Computed values

r2SCAN with a full core hole run on amorphous Ga-Zn-O with Ga:Zn = 1:1, O atom (of those within 4 Å) whose 1s level changes most at an O vacancy (charge 0) (remark: such values missed their lab check; a learned potential made the glass; some sites include a lasting rearrangement of the glass) finished: 1σ(ΔE_centroid) for O K-edge absorption over 32 sites = 0.20 eV, 10-site average of the K-edge NEXAFS centroid shift for O bonded to 2 Ga and 1 Zn, with respect to the same atom in the defect-free cell = 0.03 eV, 6-site average of the K-edge NEXAFS centroid shift for O bonded to 2 Ga and 2 Zn, with respect to the same atom in the defect-free cell = 0.07 eV, site-matched ΔE_c of the O K edge relative to the pristine host, averaged over 4 sites bonded to 3 Ga = 0.00 eV, 6-site average of the K-edge NEXAFS centroid shift for O bonded to 1 Ga and 2 Zn, with respect to the same atom in the defect-free cell = 0.10 eV, 5-site average of the K-edge NEXAFS centroid shift for O bonded to 1 Ga and 3 Zn, with respect to the same atom in the defect-free cell = -0.05 eV
LAK with a full core hole on r2SCAN geometries run on amorphous In-Ga-O with In:Ga = 3:1, O atom (of those within 4 Å) whose 1s level changes most at an O vacancy (charge +2) (remark: such values missed their lab check; a learned potential made the glass; some sites aren't minima in HSE06; some sites include a lasting rearrangement of the glass) finished: 1σ(ΔE_centroid) for O K-edge absorption over 35 sites = 0.25 eV, 7-site average of the K-edge NEXAFS centroid shift for O bonded to 2 In and 1 Ga, with respect to the same atom in the defect-free cell = 0.00 eV, 6-site average of the K-edge NEXAFS centroid shift for O bonded to 2 In and 2 Ga, with respect to the same atom in the defect-free cell = -0.19 eV, site-matched ΔE_c of the O K edge relative to the pristine host, averaged over 6 sites bonded to 3 In = 0.05 eV, 6-site average of the K-edge NEXAFS centroid shift for O bonded to 3 In and 1 Ga, with respect to the same atom in the defect-free cell = -0.24 eV, site-matched ΔE_c of the O K edge relative to the pristine host, averaged over 8 sites bonded to 4 In = -0.21 eV